compound	case	theory	mean Bader charge of the O bonded to it (before the kick) [e]
initially bare monoclinic HfO2(-111), then modified (O replaced by 2 Br: 0.8 per nm²)	recoil ejection of HfBr from the surface, kick along the outward normal to the group HfBr as a whole with ligands that it shared with its neighbours, which has 6 Hf-O and 1 Br-Hf bonds to the surface and whose Hf lies 2.67 Å below the highest atom, 1.31 nm² cell at 0 K	DFT (r2SCAN)	-1.32